DFT results

- trigonal ScTlSe2O8 in P-3m1, #164: hybrid DFT (HSE06) (remark: doubtful) hole effective mass (harmonic mean over directions) 6.287 m0
- rhombohedral Sr2SBr2 in R-3m, #166: r²SCAN+rVV10 hole effective mass (harmonic mean over directions) 0.950 m0, modulus of rigidity (Hill average) 11.50 GPa, Young's modulus (Voigt–Reuss–Hill average) 29.23 GPa, C11 52.43 GPa, C12 14.40 GPa
- orthorhombic Br3F in Cmc21, #36, under 6 GPa: rev-vdW-DF2 hole effective mass (harmonic mean over directions) 1.324 m0
- BaAl2O4 in P6322, +1.2% uniaxial strain along [0001]: DFT (r2SCAN) (remark: doubtful) hole effective mass (harmonic mean over directions) 2.148 m0
- C11H13ClN2O in P-1, +1% uniaxial strain along [100]: HSE06+D3 (remark: doubtful) hole effective mass (harmonic mean over directions) 5.696 m0
- tetragonal Mn4Si7 in P-4c2, #116, +1.6% [001] uniaxial strain, lateral dimensions fixed: AM05 hole effective mass (harmonic mean over directions) 1.953 m0
- triclinic Sr10N4SeS3 in P1, #1: AM05 hole effective mass (harmonic mean over directions) 2.080 m0
- monoclinic B6As5Sb in Cm, #8, (001)-plane biaxial strain: -2%: GLLB-SC hole effective mass (harmonic mean over directions) 0.237 m0
- orthopyroxene MgGeO3, (001) in-plane biaxial strain of -2.25%, no out-of-plane cell relaxation: DFT (PBEsol) hole effective mass (harmonic mean over directions) 5.775 m0, energy difference ΔE with respect to the unstrained lattice 10.47 meV atom⁻¹, direction-averaged in-plane stress σip (positive for tension) -6.918 GPa
- trigonal ZrMo2O8 in P-3m1, #164, under 3 GPa: SCAN+rVV10 hole effective mass (harmonic mean over directions) 2.173 m0
- monoclinic Mg2Be2Zn3S7 in Cm, #8: DFT (PBEsol) hole effective mass (harmonic mean over directions) 0.557 m0
- rhombohedral BaSrTl2I6 in R3, #146, uniaxial [0001] strain of +3%: DFT (r2SCAN) hole effective mass (harmonic mean over directions) 0.924 m0, median of the optical transition energies 6.231 eV, energy difference ΔE with respect to the unstrained lattice 0.840 meV atom⁻¹, uniaxial tensile stress (negative in compression) 0.198 GPa
- orthorhombic Ga4Al3P2As5 in Imm2, #44: DFT-LDA hole effective mass (harmonic mean over directions) 0.179 m0
- monoclinic InAlGe2O7 in C2/m, #12: DFT (PBEsol) (remark: doubtful) hole effective mass (harmonic mean over directions) 2.653 m0
- monoclinic Ge2H4O2SSe in Pc, #7, under 2 GPa: r²SCAN+D3(BJ)-ATM hole effective mass (harmonic mean over directions) 1.022 m0
- trigonal Ba3SrFe2O9 in P-3m1, #164: WC (remark: doubtful) hole effective mass (harmonic mean over directions) 1.944 m0
- trigonal CsGeO6I in P312, #149: vdW-DF3-opt2 (remark: doubtful) hole effective mass (harmonic mean over directions) 2.788 m0
- tetragonal FeGa3 in P42/mnm, #136, sheared by +2.25% between the [100] and [001] axes: DFT (PBEsol) hole effective mass (harmonic mean over directions) 1.451 m0, energy difference ΔE with respect to the unstrained lattice 2.212 meV atom⁻¹, shear stress τ 2.022 GPa
- cubic TiRuAl2 in F-43m, #216: DFT-LDA hole effective mass (harmonic mean over directions) 0.608 m0
- trigonal BaSrSe2O8 in P-3m1, #164: DFT-LDA (remark: doubtful) hole effective mass (harmonic mean over directions) 2.205 m0
- triclinic PdS6Br2 in P-1, #2, uniaxial [001] strain of -0.5%: rev-vdW-DF2 hole effective mass (harmonic mean over directions) 1.224 m0, energy difference ΔE with respect to the unstrained lattice 0.050 meV atom⁻¹, uniaxial tensile stress (negative in compression) -0.102 GPa
- triclinic C16H48Ge4Ga2P2 in P-1, #2: r²SCAN+rVV10 (remark: doubtful) hole effective mass (harmonic mean over directions) 3.595 m0
- orthorhombic CS2 in Pbcn, #60: rev-vdW-DF2 hole effective mass (harmonic mean over directions) 1.137 m0
- tetragonal Li2PbSnS2Se2 in P-421m, #113: DFT (r2SCAN) hole effective mass (harmonic mean over directions) 0.656 m0, ΔE vs. C2 order -5.918 meV atom⁻¹
- monoclinic BaSi4O9 in C2, #5: r²SCAN+rVV10 (remark: doubtful) hole effective mass (harmonic mean over directions) 2.089 m0
- monoclinic Fr4Mg2Se3O in Cm, #8: MS2 hole effective mass (harmonic mean over directions) 2.903 m0
- monoclinic C6H14O5 in C2, #5, under 3 GPa: r²SCAN+D3(BJ) (remark: doubtful) hole effective mass (harmonic mean over directions) 1.967 m0
- spinel CdGa2O4, under 4 GPa: DFT (r2SCAN) hole effective mass (harmonic mean over directions) 1.466 m0
- trigonal Zr3Si5C8 in P3m1, #156: DFT (PBEsol) hole effective mass (harmonic mean over directions) 0.335 m0
- orthorhombic BaScCuSe3 in Cmcm, #63, uniaxial [100] strain of +1.5%: DFT (PBEsol) hole effective mass (harmonic mean over directions) 0.386 m0, energy difference ΔE with respect to the unstrained lattice 1.504 meV atom⁻¹, uniaxial tensile stress (negative in compression) 1.413 GPa
- tetragonal Pb5S2SeTe2 in I4mm, #107: AK13 hole effective mass (harmonic mean over directions) 0.245 m0
- tetragonal GeS2 in P41212, #92: mBJ hole effective mass (harmonic mean over directions) 1.148 m0